formula & symmetry & method & result \\
\hline
orthorhombic CaPt$_{2}$Al & Pmmn, orthorhombic & DFT (r2SCAN) & CIELAB lightness L* 80; redness (a*) 2; b* 7; colour coordinate C* (CIELAB) 7 \\
tetragonal Y$_{2}$Sc$_{2}$Sn$_{2}$O & I4/mmm, tetragonal & DFT (r2SCAN) & μ_0M_s 0.12 T; P(E$_{F}$) 11 % \\
tetragonal CoZnGe & P4$_{2}$/mmc, tetragonal & DFT (r2SCAN) & μ_0M_s 0.054 T; P(E$_{F}$) 5 % \\
SrFe(SeO4)2 & P-1 & hybrid DFT (HSE06) & theoretical electronic band gap 2.71 eV \\